Simulation summary

* Al2PAs (P3m1), -4.5% biaxial strain in the (11-20) plane: DFT-r2SCAN lowest optical phonon at the zone centre (negative if imaginary) 45.12 cm⁻¹, mean electronic relative permittivity 7.862, long-wavelength refractive index (mean over directions) 2.804
* WNbSSe3 (P3m1): GFN1-xTB (tight binding) lowest optical phonon at the zone centre (negative if imaginary) 13.98 cm⁻¹
* TiS2 (titanium disulfide) (P-3m1), uniaxial strain ∥ [1-100]: -2.4%: PBE+D3(BJ) lowest optical phonon at the zone centre (negative if imaginary) 170.8 cm⁻¹
* alpha-germanium telluride, -1.6% equibiaxial strain in (11-20): DFT-r2SCAN lowest optical phonon at the zone centre (negative if imaginary) 94.00 cm⁻¹
* NiFeSr2O6 (P4/mmm): MACE-MPA-0 (machine-learned potential) lowest optical phonon at the zone centre (negative if imaginary) 89.80 cm⁻¹
* Sn2Pt (P-3m1): PBE+D3(BJ) lowest optical phonon at the zone centre (negative if imaginary) 98.56 cm⁻¹
* Ta4Ag (I4/mmm): SevenNet-l3i5 (machine-learned potential) (remark: doubtful: it relaxed to a cell whose proportions differ from the given one's by over 8%) lowest optical phonon at the zone centre (negative if imaginary) 76.46 cm⁻¹
* SnCuNaN2 (P-4m2): PET-MAD-S 1.6 (machine-learned potential) lowest optical phonon at the zone centre (negative if imaginary) 33.98 cm⁻¹
* WZrLi2O6 (P4/m): PBE+U lowest optical phonon at the zone centre (negative if imaginary) -259.8 cm⁻¹
* InGa2As3 (Imm2), +3% uniaxial strain along [001]: DFT-PBE lowest optical phonon at the zone centre (negative if imaginary) 58.49 cm⁻¹
* RbI (P63/mmc), at 1 GPa, started as wurtzite: DFT-PBE lowest optical phonon at the zone centre (negative if imaginary) 21.56 cm⁻¹, mean electronic relative permittivity 2.415 [experiment: RbI (rock-salt, Fm-3m) at ambient pressure: electronic permittivity = 2.63 (square of optical refractive index)]
* CdI2, sheet: PET-OMat-S (machine-learned potential) lowest optical phonon at the zone centre (negative if imaginary) 45.65 cm⁻¹
* In2Ga (P-3m1): DFT-PBEsol lowest optical phonon at the zone centre (negative if imaginary) 22.11 cm⁻¹
* YSc2N3 (P-3m1), +2% uniaxial strain along [0001], other dimensions held: PET-OMat-S+D3(BJ) (machine-learned potential) lowest optical phonon at the zone centre (negative if imaginary) 142.6 cm⁻¹
* Zn4Cd3S4Se3 (R3m): Stillinger-Weber (force field) lowest optical phonon at the zone centre (negative if imaginary) 35.41 cm⁻¹
* Na5Cl4Br (I4/mmm): PET-OMat-S (machine-learned potential) lowest optical phonon at the zone centre (negative if imaginary) 44.34 cm⁻¹
* GaIn5As6 (P-4m2): DFT-PBEsol lowest optical phonon at the zone centre (negative if imaginary) 40.28 cm⁻¹
* TiZrCN (P4/mmm), -1.5% uniaxial strain along [100]: SevenNet-0 (machine-learned potential) lowest optical phonon at the zone centre (negative if imaginary) 168.6 cm⁻¹
* MgPb2TeO6 (Fm-3m), +1.5% biaxial strain in the (001) plane: DFT-PBEsol lowest optical phonon at the zone centre (negative if imaginary) -126.5 cm⁻¹
* InTlAsCl (Fmmm): PET-OMat-S (machine-learned potential) lowest optical phonon at the zone centre (negative if imaginary) 22.68 cm⁻¹
* SiGe (Pmm2): PET-MAD-S 1.6 (machine-learned potential) lowest optical phonon at the zone centre (negative if imaginary) 72.52 cm⁻¹
* Au3Sb (Pmm2): DFT-PBEsol lowest optical phonon at the zone centre (negative if imaginary) 34.86 cm⁻¹
* VN (vanadium nitride) (P6_3mc), keeping the AlN lattice: PET-MAD-S 1.6 (machine-learned potential) lowest optical phonon at the zone centre (negative if imaginary) 82.66 cm⁻¹
* BaGeF6 (barium hexafluorogermanate) (R-3m), +2.4% biaxial strain parallel to (0001), zero out-of-plane strain: DFT-PBE lowest optical phonon at the zone centre (negative if imaginary) 52.98 cm⁻¹
* TiMoN2 (P-6m2), at 6 GPa: DFT-PBE lowest optical phonon at the zone centre (negative if imaginary) 241.7 cm⁻¹
* Zn2NaGe2 (I4/mmm), uniaxial strain ∥ [001]: +1%: MACE-MPA-0 (machine-learned potential) lowest optical phonon at the zone centre (negative if imaginary) 18.86 cm⁻¹
* Mo2Nb2S3Se5 (P3m1): GFN1-xTB (tight binding) lowest optical phonon at the zone centre (negative if imaginary) -27.54 cm⁻¹
* NbLaBa2O6 (C2/m): PET-OMAD-S (machine-learned potential) lowest optical phonon at the zone centre (negative if imaginary) 63.47 cm⁻¹
* BaSrO4 (I422): DFT-PBEsol lowest optical phonon at the zone centre (negative if imaginary) 93.62 cm⁻¹
* ZnHgSeTe (R3m), +2% axial strain along [11-20] at fixed cross-section: DFT-PBE lowest optical phonon at the zone centre (negative if imaginary) 30.01 cm⁻¹
* GeSi7 (Pmm2), strained +3% in shear between [100] and [010]: AM05 lowest optical phonon at the zone centre (negative if imaginary) 104.2 cm⁻¹
* CdSnS2 (Pm), keeping the SnZnS2 lattice: rVV10 lowest optical phonon at the zone centre (negative if imaginary) 38.38 cm⁻¹